First-principles data

Crystal	Case	Method	Remark	Result
amorphous oxide with a metal composition of In:Ga:Zn = 1:1:2	11 O atoms (those within 4 Å of the defect) at an O vacancy (charge +2; the missing O was bonded to 2 In and 2 Zn; nearest metals Zn at 2.1 Å, In at 2.1 Å, In at 2.5 Å, Zn at 2.7 Å and Zn at 3.3 Å)	r2SCAN	not checked against measurements; a learned potential made the glass; without the cell's charged background, about 0.2 eV higher per unit of positive charge	initial-state contribution to the mean oxygen 1s binding-energy shift from the same atoms in the absence of the defect 0.21 eV
amorphous oxide with a metal composition of In:Ga:Zn = 2:1:2	11 O atoms (those within 4 Å of the defect) at an O vacancy holding one H (charge -1; as H on metal; the missing O was bonded to 2 In, 1 Ga and 1 Zn; nearest metals Zn at 1.9 Å, In at 2.0 Å, In at 2.5 Å, Ga at 2.6 Å and Zn at 3.2 Å)	r2SCAN	not checked against measurements; a learned potential made the glass; metals trap two of the electrons, and in HSE06 such forms are almost never as stable as charge +1; without the cell's charged background, about 0.2 eV higher per unit of positive charge	initial-state contribution to the mean oxygen 1s binding-energy shift from the same atoms in the absence of the defect 0.08 eV
amorphous In-Ga-Zn oxide (In:Ga:Zn = 2:2:1)	13 non-hydroxyl O atoms (those within 4 Å of the defect) at interstitial H (charge +1; as a hydroxyl; nearest metals In at 2.5 Å, In at 2.7 Å, In at 2.7 Å, In at 2.7 Å and Zn at 2.7 Å)	r2SCAN	not checked against measurements; a learned potential made the glass; includes a lasting rearrangement of the glass; without the cell's charged background, about 0.2 eV higher per unit of positive charge	initial-state contribution to the mean oxygen 1s binding-energy shift from the same atoms in the absence of the defect -0.01 eV
amorphous Ga-Zn oxide (Ga:Zn = 1:5)	19 non-hydroxyl O atoms (those within 4 Å of the defect) at an O vacancy holding two H (charge +2; as one H on metal and a hydroxyl; the missing O was bonded to 4 Zn; nearest metals Zn at 2.1 Å, Zn at 2.2 Å, Zn at 2.3 Å, Zn at 2.8 Å and Zn at 3.7 Å)	r2SCAN	not checked against measurements; a learned potential made the glass; without the cell's charged background, about 0.2 eV higher per unit of positive charge	initial-state contribution to the mean oxygen 1s binding-energy shift from the same atoms in the absence of the defect 0.19 eV
amorphous InGaZnO₄ quenched at 270 K/ps	14 O atoms (those within 4 Å of the defect) at interstitial H (charge -1; as H on metal; nearest metals Zn at 1.7 Å, In at 1.8 Å, Zn at 2.9 Å, Ga at 3.2 Å and In at 3.4 Å)	r2SCAN	not checked against measurements; a learned potential made the glass; usually not the lowest form at this charge; includes a lasting rearrangement of the glass; without the cell's charged background, about 0.2 eV higher per unit of positive charge	initial-state contribution to the mean oxygen 1s binding-energy shift from the same atoms in the absence of the defect -0.04 eV
amorphous oxide with a metal composition of In:Ga:Zn = 5:1:6	11 O atoms (those within 4 Å of the defect) at an O vacancy (charge +2; the missing O was bonded to 4 In; nearest metals In at 1.7 Å, In at 2.1 Å, In at 2.3 Å, In at 2.5 Å and Zn at 3.2 Å)	r2SCAN	not checked against measurements; a learned potential made the glass; includes a lasting rearrangement of the glass; without the cell's charged background, about 0.2 eV higher per unit of positive charge	initial-state contribution to the mean oxygen 1s binding-energy shift from the same atoms in the absence of the defect 0.25 eV
monoclinic HfO2(010) between Mo(110) electrodes	model's 48 O atoms bonded to three Hf in the monoclinic HfO2(010) in a stack	PBEsol on r2SCAN geometries	atoms' shifts narrowly missed their lab check; one small model of the interface; the shift's zero is unsure by a few tenths of an eV	mean O 1s binding energy shift in the initial-state approximation with respect to the average line position in monoclinic HfO₂(010) at 3 to 5.5 Å from the metal -0.26 eV; lowest initial-state O 1s XPS chemical shift, referenced to the average peak position in monoclinic HfO₂(010) between 3 and 5.5 Å from the metal -0.56 eV; highest O 1s binding energy shift excluding final-state effects, measured from the average line 3 to 5.5 Å away from the metal in monoclinic HfO₂(010) 0.14 eV
amorphous oxide with a metal composition of In:Ga:Zn = 1:2:1	12 non-hydroxyl O atoms (those within 4 Å of the defect) at interstitial H (charge +1; as a hydroxyl; nearest metals Zn at 2.3 Å, Ga at 2.5 Å, In at 2.7 Å, Zn at 2.8 Å and Ga at 3.0 Å)	r2SCAN	not checked against measurements; a learned potential made the glass; includes a lasting rearrangement of the glass; without the cell's charged background, about 0.2 eV higher per unit of positive charge	initial-state contribution to the mean oxygen 1s binding-energy shift from the same atoms in the absence of the defect 0.00 eV